Computed values

When Zn-doped GaP (F-43m, 6.25% of Ga sites substituted, 1.5×10²¹ cm⁻³) (periodic array of neutral dopants, at the undoped r2SCAN lattice, no spin-orbit coupling) is calculated with LAK on r²SCAN geometries (remark: the same calculation in HSE06 missed its lab check), the calculated change in the band gap (undoped host with as many holes in jellium) is 0.042 eV, the optical effective mass (undoped host with as many holes in jellium) is 0.514 m_e and the unscreened plasma energy (undoped host with as many holes in jellium) is 2.03 eV.
We ran HSE06 ΔSCF on r²SCAN+rVV10 geometries on a surface Cl atom (bonded to H and Hf; donating an H bond to Cl; 0.9 Å above the adsorbate-free surface's top heavy atom) beside reacted HF (split into F (on Hf) and H (on Cl)) on chlorinated monoclinic HfO$_{2}$($\bar{1}$11) surface holding 6.9 bridging and 2.3 terminal Cl per nm² (coverage 0.76 per nm²) (remark: its lab check passed, but had no case like this; other products may be lower) and found that its core-level Cl 2p3/2 binding energy (from the vacuum level of the adsorbate-free surface, calibrated to one measured line) is 205.74 eV.
When CHCHCHCHCHC adsorbed on the Al/Ru-terminated RuAl(110) surface is calculated with rev-vdW-DF2, the net Bader charge on the adsorbate is -1.62 e, the work function change on adsorption (one adsorbate per 1.01 nm²) is -0.60 eV and the highest harmonic wavenumber of the adsorbate is 3033 cm-1.
When vanadium incorporated on the zirconium sublattice in m-zirconia (charge +2, spin 1/2, about C1 symmetry, nucleus: O with 4 Zr at 2.15 to 2.30 Å, 2.54 Å from the atom with the most spin) is calculated with r²SCAN on HSE06 geometries (remark: a lower, rearranged state exists), the quadrupole coupling eQVzz/h of ¹⁷O is -0.76 MHz and the net spin on the atom (in its Voronoi cell) is 0.023 electrons.
When the reaction Ti-O + CH3OH → Ti-OCH3 + H-O of one molecule with one Ti-O bond in TiO$_{2}$ in the amorphous state (at one 1.97 Å bond picked as typical, with the attacked Ti bonded to 6 O, and the leaving O to 3 Ti at angles of 102° and 145° to the bond, in the product) is calculated with r²SCAN+rVV10 (remark: a learned potential made the glass; other bonds change too; the attacked bond doesn't fully break), the distance from the attacked Ti to the leaving O is 2.10 Å, the distance from the attacked Ti to the molecule's O is 1.95 Å, the distance from the molecule's O to the transferred H is 2.27 Å and the distance from the leaving O to the transferred H is 1.03 Å.
When Ti(C6H6)2 adsorbed on Si-terminated C54-TiSi2(111) precovered with 13.2 H per nm² (1.82 nm² cell) is calculated with rev-vdW-DF2 (remark: the surface itself rearranges; the layer rearranges into a lower form than its reference; the layer has a lower arrangement that the search missed; the search may have missed a lower arrangement of the layer; may include a further rebuilding of the surface), the longest Ti-C bond length within the adsorbate is 2.30 Å and the longest C-C bond length within the adsorbate is 1.43 Å.
When random substitution of iridium by argon in iridium (Fm$\bar{3}$m) (5.8 per 100 lattice sites) is calculated with PBEsol, the density is 21.1 g/cm³ and the volume change from the perfect crystal with as many sites (uncertain by 0.5 points or more) is 2.4 %.
We ran HSE06 on r²SCAN+rVV10 geometries on non-polar orthorhombic (Pbcn) HfO2 with Ca on 3.12% of the cation sites and Nb on 6.25% of the cation sites (stress-free, one quasi-random Hf29Nb2CaO64 cell) (remark: not checked against measurements) and found that its energy relative to the polar Pca21 phase is -7.2 meV per formula unit.
When the reaction Ni(CH2CHCH2)Cp(g) + 88/5 O3(g) → Ni(s) + 8 CO2(g) + 17/5 H2(g) + 88/5 O2(g) + 8/5 H2O(g) is calculated with optB88-vdW//rev-vdW-DF2 (remark: this method missed its lab check, putting depositions too far uphill), the electronic reaction energy is -60.80 eV, the reaction free energy with each gas at 1 bar (200 °C) is -68.84 eV, the reaction free energy with each gas at 1 bar (300 °C) is -70.47 eV and the reaction free energy with each gas at 1 bar (400 °C) is -72.08 eV.
We ran rev-vdW-DF2 on the band of the symmetric C-H stretch of CH3 bonded to Ga (one mode per cell) at the reacting site after the step O-GaMe2* + H2O → O-GaMe(OH)* + CH4 (earlier: GaMe3 binds at O-H and loses Me as CH4) on amorphous InGaZnO4 with 6.9 OH per nm² (1.2 nm² cell) (remark: one small patch, and a learned potential made the glass; the product may have lower forms) and found that its mean length of the stretching bonds is 1.099 Å.
When Mn migration by the vacancy mechanism in Mo3Si (Pm-3n) (on Mo's site, paired with a vacancy of Mo) is calculated with PBEsol on r²SCAN geometries (remark: not checked against measurements; an upper bound; activation energies built on it missed their lab check), the migration barrier (in all three dimensions) is 2.16 eV and the top of the highest hop in which the guest moves (above the lowest guest-vacancy pair) is 1.90 eV.
When a Zn atom (bonded to 4 O; 3.95 Å from the defect) at interstitial H (charge +1; as a hydroxyl; nearest metals Zn at 2.4 Å, Ga at 2.5 Å, Zn at 2.6 Å, Zn at 2.6 Å and Zn at 2.8 Å) in amorphous Ga-Zn oxide (Ga:Zn = 1:5) is calculated with HSE06 on r²SCAN geometries (remark: such values missed their lab check; a learned potential made the glass; includes a lasting rearrangement of the glass), the quadrupole coupling C_Q of ⁶⁷Zn is 29.3 MHz.